Computed values

formula, symmetry, system, functional, remark, result
CHCHCCHO adsorbed on Cu(111), -, -, optB88-vdW//rev-vdW-DF2, the same calculation in rev-vdW-DF2 missed its lab check, "formation energy (against CH4(g), H2O(g) and H2(g)) 5.96 eV"
"iPrOH adsorbed on Si(100)-(2×1), with one OH and one H on each dimer, and every OH on the same side of the row", -, "coverage 0.85 per nm², intact", rev-vdW-DF2//r2SCAN+rVV10, not checked against measurements, adsorption energy (negative if bound) -0.83 eV
"In-Ga-Zn oxide (amorphous, 4:2:3 metal atomic ratio)", -, "Zn atom (neighbours O at 1.90, 2.00, 2.02 and 2.05 Å; nearest metal Zn at 2.91 Å; 2.43 Å from the defect) at interstitial H (charge +1; as a hydroxyl; nearest metals Zn at 2.3 Å, Zn at 2.4 Å, Zn at 2.8 Å, In at 2.9 Å and Zn at 2.9 Å)", LAK on r2SCAN geometries, such values missed their lab check; a learned potential made the glass, quadrupole coupling C_Q of ⁶⁷Zn 21.2 MHz; field-gradient asymmetry η 0.54
product-complex minimum on the gas-phase potential energy surface for Si(CH3)3(OCH3) + Si(O)(OSiH3)3 → Si(CH2)(CH3)2(OCH3) + Si(OH)(OSiH3)3, -, "doublet; second reactant: a molecular model of a non-bridging oxygen, which is an Si-O radical; surface modeled: silica", ωB97X-D3(BJ), -, entropy at 298 K and 1 bar relative to the separated reactants -204.2 J/(mol K); total Hirshfeld charge on the first reactant's atoms 0.28 e; net spin population on the first reactant's atoms 0.97
Si36F8O68 model of FSG (SiOF) containing 7 atom % F, -, "one Ar atom, lowest-energy solute site in one amorphous cell, centred 3 Å from the nearest atom of the solute-free host, minimum solute–host separation r(Ar–F) = 3.08 Å", PBE0-D3(BJ) on r2SCAN+rVV10 geometries, not checked against measurements; the glass is a bond-switching model, "solution energy (from the free gas, negative if bound) -0.20 eV"
gaseous Ti(SH)3, -, name: tris(sulfanyl)titanium, B2GP-PLYP-D3(BJ)//ωB97X-D3(BJ), not checked against measurements, vertical ionization energy 7.75 eV; adiabatic ionization energy 7.43 eV; vertical electron affinity 1.26 eV; adiabatic electron affinity 1.73 eV; anion vertical detachment energy 2.06 eV
CHCCHCCF2* on Al-terminated θ-CuAl2(001), -, -, r2SCAN+rVV10//rev-vdW-DF2, the same calculation in rev-vdW-DF2 missed its lab check on binding energies, harmonic free energy of adsorption at 10 Pa (200 °C) -2.61 eV; harmonic free energy of adsorption at 10 Pa (300 °C) -2.29 eV; harmonic free energy of adsorption at 10 Pa (400 °C) -1.97 eV
a-SiO2 with a surface OH coverage of 4.1 per nm², -, "reaction [C2H3O2]* + MoO2Cl2 → Cl* + [C2H3O2]MoO2Cl at a full inhibitor layer of acetic acid (bound by AcOH + OH* → C2H3O2* + H2O; 3.4 per nm²), less one molecule per cell,, 1.45 nm² periodic slab model", HSE06-D3(BJ)//r2SCAN+rVV10, not checked against measurements; one patch of a glass that a learned potential made; the slab has a lower form, transition-state energy (relative to the separated reactants) 0.66 eV; activation barrier (from the adsorbed state) 1.52 eV; reaction energy (from the separated reactants to the adsorbed products) -0.74 eV; reaction energy (from the separated reactants to the separated products) 0.32 eV
h-BN, P63/mmc, interstitial Co, r2SCAN+rVV10 with HSE06 band edges, a lower state may be missing; less sure for a partly filled d or f shell; the host's gap may be too narrow, transition level above valence band (+1/0) 3.98 eV; transition level below conduction band (+1/0) 1.54 eV; transition level above valence band (0/-1) 4.31 eV; transition level below conduction band (0/-1) 1.21 eV
low-density amorphous InGaZnO4 (5.53 g/cm³), -, "O atom (bonded to 2 In, 1 Ga and 1 Zn; 3.47 Å from the defect) at an O vacancy holding two H (charge +2; as one H on metal and a hydroxyl; the missing O was bonded to 3 In and 1 Ga; nearest metals Ga at 1.9 Å, In at 2.3 Å, In at 2.4 Å, In at 2.6 Å and In at 3.5 Å)", LAK on r2SCAN geometries, such values missed their lab check; a learned potential made the glass; includes a lasting rearrangement of the glass, quadrupole coupling C_Q of ¹⁷O 3.50 MHz
reaction WOCl4(g) + 2 SiCl4(g) + 7 H2(g) → WSi2(s) + 12 HCl(g) + H2O(g), -, -, optB88-vdW//rev-vdW-DF2, "this method missed its lab check, putting depositions too far uphill", electronic reaction energy 7.30 eV; reaction free energy with each gas at 1 bar (200 °C) 5.11 eV; reaction free energy with each gas at 1 bar (300 °C) 4.61 eV; reaction free energy with each gas at 1 bar (400 °C) 4.12 eV
anatase TiO2 with 4 Hf for Ti in 8 formula units, -, "one quasi-random cell, stress-free, space group P21, the ideal anatase cell's axes a ≤ b", PBEsol on r2SCAN+rVV10 geometries, not checked against measurements, mean Born effective charge of Hf along a 5.55 e; mean Born effective charge of Hf along b 5.55 e; mean Born effective charge of Hf along c 5.39 e; mean Born effective charge of Ti along a 6.07 e; mean Born effective charge of Ti along b 6.07 e; mean Born effective charge of Ti along c 5.06 e
4H-silicon carbide, P63mc, "titanium at the silicon position, 4H polytype, charge -1, spin 1/2, on the quasi-cubic site of Si, about C1 symmetry, nucleus: Si with 4 C at 1.83 to 1.90 Å, 3.15 Å from the atom with the most spin", r2SCAN on HSE06 geometries, not fully relaxed; sensitive to the k-mesh, net spin on the atom (in its Voronoi cell) 0.011 electrons
"interstitial Rh impurity in hydrogenated silicon carbonitride dielectric (amorphous SiCN:H, [H] = 39 at.%)", -, "charge state +3, ground-state site in each structural model, averaged over models", r²SCAN, the glass is a bond-switching model, Bader charge of Rh 0.38 e; net spin moment 0 μB
AlCl3 adsorbed on Ir(111), -, -, detailed balance with unit sticking on RPBE//rev-vdW-DF2, the same calculation in rev-vdW-DF2 missed its lab check on binding energies, log10 of the desorption rate constant in s⁻¹ (200 °C) 8.6; log10 of the desorption rate constant in s⁻¹ (300 °C) 10.0; log10 of the desorption rate constant in s⁻¹ (400 °C) 10.9
reaction MoI4* + SiCl3* → MoI3* + SiCl3I* on the Si-terminated tetragonal MoSi2(112) surface, -, -, optB88-vdW//rev-vdW-DF2, this method puts whole depositions too far uphill, reaction energy (each species adsorbed separately) -0.20 eV